{"compound": "Cu1 Ga1 I4", "space_group": "I-4", "method": "r²SCAN", "magnetic moment [Bohr magnetons per atom]": 0.00}
{"compound": "MoN (molybdenum mononitride)", "space_group": "Pnma", "method": "r²SCAN", "magnetic moment [Bohr magnetons per atom]": 0.00}
{"compound": "CoZrN", "space_group": "P4/nmm", "method": "r²SCAN", "remark": "the magnetic order is undecided", "magnetic moment [Bohr magnetons per atom]": 0.00}
{"compound": "Ni1 Sn1 Ta1", "space_group": "F-43m", "method": "GGA-PBE", "magnetic moment [Bohr magnetons per atom]": 0.00}
{"compound": "defect chalcopyrite cadmium gallium sulfide", "method": "r²SCAN+rVV10", "magnetic moment [Bohr magnetons per atom]": 0.00}
{"compound": "Cl6 I2 Tc1 Ti1", "space_group": "Cmmm", "method": "r²SCAN+rVV10", "magnetic moment [Bohr magnetons per atom]": 0.00}
{"compound": "Cl4 Gd1 Li1", "space_group": "I4₁/a", "method": "r²SCAN", "magnetic moment [Bohr magnetons per atom]": 1.17}
{"compound": "LiYS2", "space_group": "R-3m", "method": "r²SCAN+rVV10", "magnetic moment [Bohr magnetons per atom]": 0.00}
{"compound": "K₂Se (dipotassium selenide)", "space_group": "P4₂/mnm", "method": "r²SCAN+rVV10", "magnetic moment [Bohr magnetons per atom]": 0.00}
{"compound": "Os2 Si3 Ta3", "space_group": "Cmcm", "method": "r²SCAN", "magnetic moment [Bohr magnetons per atom]": 0.00}
{"compound": "Fe1 La2 O2 S2", "space_group": "Pccm", "method": "r²SCAN", "magnetic moment [Bohr magnetons per atom]": 0.00}
{"compound": "Ba1 F6 V2", "space_group": "P6₃/mmc", "method": "r²SCAN+U", "magnetic moment [Bohr magnetons per atom]": 0.00}
{"compound": "Y₂S₃ (diyttrium trisulfide)", "space_group": "Pnma", "method": "r²SCAN", "magnetic moment [Bohr magnetons per atom]": 0.00}
{"compound": "Pd2InBi", "space_group": "P4/mmm", "method": "r²SCAN", "magnetic moment [Bohr magnetons per atom]": 0.00}
{"compound": "Na3TlBr4", "space_group": "Pm-3m", "method": "r²SCAN", "magnetic moment [Bohr magnetons per atom]": 0.00}
{"compound": "Cu3 Mn3 O8", "space_group": "Imm2", "method": "r²SCAN+U", "magnetic moment [Bohr magnetons per atom]": 0.57}
{"compound": "Ca2 N5 P1 W1", "space_group": "P4/nmm", "method": "r²SCAN", "magnetic moment [Bohr magnetons per atom]": 0.00}
{"compound": "B1 Pd6 Tl2", "space_group": "Fm-3m", "method": "r²SCAN", "magnetic moment [Bohr magnetons per atom]": 0.00}
{"compound": "Na2 Ni3 O8 Ru1", "space_group": "P-1", "method": "r²SCAN+U", "remark": "the magnetic order is undecided", "magnetic moment [Bohr magnetons per atom]": 0.29}
{"compound": "Mn2 P1 Se1", "space_group": "C2", "method": "r²SCAN+rVV10", "magnetic moment [Bohr magnetons per atom]": 0.00}
{"compound": "Au2 P2 Tl1", "space_group": "Cmcm", "method": "r²SCAN", "magnetic moment [Bohr magnetons per atom]": 0.00}
{"compound": "Ge4 Pt4 Tm3", "space_group": "Immm", "method": "GGA-PBE", "remark": "4f moments left out", "magnetic moment [Bohr magnetons per atom]": 0.00}
{"compound": "P1 Ru1 S1", "space_group": "P2₁/c", "method": "r²SCAN", "magnetic moment [Bohr magnetons per atom]": 0.00}
{"compound": "ordered KW₁.₅Mo₁.₅Se₃", "space_group": "Pm", "method": "r²SCAN", "magnetic moment [Bohr magnetons per atom]": 0.00}
{"compound": "Bi1 Cd1 I1 O2", "space_group": "Cmcm", "method": "r²SCAN+D4", "magnetic moment [Bohr magnetons per atom]": 0.00}
{"compound": "Br1 I1 Zn1", "space_group": "Pna2₁", "method": "HSEsol", "magnetic moment [Bohr magnetons per atom]": 0.00}
{"compound": "Cl6 Cr1 Cs2 Sn1", "space_group": "I4/mmm", "method": "r²SCAN+rVV10", "remark": "the magnetic order is undecided", "magnetic moment [Bohr magnetons per atom]": 0.40}
{"compound": "BeP₂ (beryllium diphosphide)", "space_group": "I4₁/amd", "method": "GGA-PBE", "magnetic moment [Bohr magnetons per atom]": 0.00}
{"compound": "TaN₂ (tantalum dinitride)", "space_group": "C2/m", "method": "r²SCAN", "magnetic moment [Bohr magnetons per atom]": 0.00}
{"compound": "HfZrIr", "space_group": "I4mm", "method": "r²SCAN", "magnetic moment [Bohr magnetons per atom]": 0.00}
{"compound": "Mg5 Pr1 Sb4", "space_group": "P-3m1", "method": "r²SCAN+rVV10", "remark": "4f moments left out", "magnetic moment [Bohr magnetons per atom]": 0.00}
{"compound": "Ba2 I1 K1 O6", "space_group": "P2₁/c", "method": "GGA-PBE", "magnetic moment [Bohr magnetons per atom]": 0.00}